Computed values

* ZnHf₄C₂As (P6̄m2): DFT-r2SCAN reflectivity (450 nm) 37 %, reflectivity (550 nm) 38 %, reflectivity (633 nm) 35 %, reflectivity (650 nm) 34 %
* Y8AuSb3Te4 (R-3m): r²SCAN+rVV10 DOS at the Fermi level 0.41 per eV per atom
* SnGa₄Cu₃La₂ (P4̄m2): DFT-r2SCAN imaginary dielectric function ε_2 (interband only) at 0.5 eV 57, imaginary dielectric function ε_2 (interband only) at 0.75 eV 32, imaginary dielectric function ε_2 (interband only) at 1 eV 23, imaginary dielectric function ε_2 (interband only) at 1.25 eV 22, imaginary dielectric function ε_2 (interband only) at 1.5 eV 22, imaginary dielectric function ε_2 (interband only) at 2 eV 22
* Al₇Au₄Ca₃ (C2/m): DFT-r2SCAN elastic stiffness C11 152 GPa, elastic stiffness C12 52.3 GPa, elastic stiffness C13 46.6 GPa, elastic stiffness C22 159 GPa, elastic stiffness C23 68.5 GPa, elastic stiffness C33 128 GPa
* Sc3CoB7 (Cmcm): DFT-r2SCAN shortest B–B distance 1.72 Å, shortest Co–B bond length 2.17 Å, shortest Sc–B bond length 2.46 Å
* Pt7Sb (Fm-3m): DFT-r2SCAN calculated electronic band gap 0.00 eV
* MnSeI (Pmmn): r²SCAN+rVV10 calculated SOC-corrected band gap 0.00 eV
* Sn₃CuPd₄Ba₂ (P4̄m2): DFT-r2SCAN Ba 5d projected DOS at the Fermi level (states/eV per Ba atom) 0.51, Pd 4d projected DOS at the Fermi level (states/eV per Pd atom) 0.26, Cu 3d projected DOS at the Fermi level (states/eV per Cu atom) 0.12, Sn 5s projected DOS at the Fermi level (states/eV per Sn atom) 0.043, Sn 5p projected DOS at the Fermi level (states/eV per Sn atom) 0.75
* Bi₃SrBa₄O₁₂ (C2/m): DFT-r2SCAN reflectivity (450 nm) 13 %, reflectivity (550 nm) 19 %, reflectivity (633 nm) 21 %, reflectivity (650 nm) 20 %
* MnMgGe₂O₆ (C2/c): r²SCAN+U splitting between the top valence band and the next same-spin band 0.03 eV
* PaSr₂Cs₃O₆ (C2/m): DFT-r2SCAN formation enthalpy -2.75 eV per atom
* CuRhSrSb₂ (P4/nmm): DFT-r2SCAN calculated SOC-corrected band gap 0.00 eV